GGA-PBE predicts that Cu2 Te1 (#141) has an energy relative to the Fm-3m structure of 51.91 meV/atom.

GGA-PBEsol predicts that monoclinic BaBiO3 (#12) has an energy relative to the Fm-3m structure of -23.53 meV/atom.

PET-OMAD-S (machine-learned potential) predicts that monoclinic K2SnBr6 has an energy relative to the Fm-3m structure of -14.37 meV/atom.

PET-OMat-S (machine-learned potential) predicts that monoclinic K2SnCl6 has an energy relative to the Fm-3m structure of -13.94 meV/atom.

LDA gives S2 Zr1 (#137) (remark: doubtful: it includes the strain energy of another functional's geometry) an energy relative to the Fm-3m structure of -58.10 meV/atom.

r²SCAN gives Na2 S1 (#194) an energy relative to the Fm-3m structure of 94.24 meV/atom.